Crystal & Case & Functional & Remark & Result \\
\hline
amorphous phase of InGaZnO$_4$ (270 K/ps quench) & O atom (bonded to 1 In, 2 Ga and 1 Zn; 3.67 Å from the defect) at interstitial H (charge -1; as H on metal; nearest metals Zn at 1.7 Å, In at 1.8 Å, Ga at 3.0 Å, Zn at 3.0 Å and Ga at 3.5 Å) & HSE06 on r2SCAN geometries & such values missed their lab check; a learned potential made the glass; usually not the lowest form at this charge & ¹⁷O NMR quadrupolar coupling parameter C_Q 3.68 MHz \\
SiO$_2$(101) (α-cristobalite, 4.9 F/nm²) & etch step (*O)3SiF + H(g) → (*O)2SiHF + *O• (H• breaking the Si-O back bond, from the Si side), periodic slab with a lateral area of 1.63 nm² & r2SCAN+rVV10 & not checked against measurements & adsorption energy of the pre-reaction complex (negative if exothermic) -0.05 eV; reaction energy from separated reactants to product 1.72 eV \\
clean Ru(0001) & (cyclopentadienyl)tris(dimethylamido)hafnium adsorbed on a full inhibitor layer of (dimethylamino)trimethylsilane (bound by SiMe3(NMe2) → SiC5H14N* + ½ H2; 1.9 per nm²), less one molecule per cell,, surface cell area 1.57 nm², p = 10 Pa & transition-state theory on optB88-vdW//r2SCAN+rVV10 & not checked against measurements; with estimated vibrations & log10 of the equilibrium fractional coverage of the molecular (non-dissociated) precursor state at 250 °C, ignoring its reactions -0.9 \\